With vdW-DF2, we obtain for MeNH2 adsorbed on bare TiN(100) (adsorbed without dissociation, 0.86/nm²) (remark: the program warned about an electronic state) a shortest bond length between an N atom of the adsorbate and an Ti atom of the surface of 2.35 Å.

With r2SCAN+rVV10, we obtain for HNMe2 adsorbed on fluorinated rutile TiO2(110), with 5.2 terminal F and 5.2 bridging F per nm² (adsorbed without dissociation, 0.87/nm²) (remark: the surface is metastable, as it has a lower form) a shortest bond length between an N atom of the adsorbate and an Ti atom of the surface of 2.34 Å, a largest change in C–N bond distance upon adsorption of 0.029 Å and a largest change in C–H bond distance upon adsorption of -0.010 Å.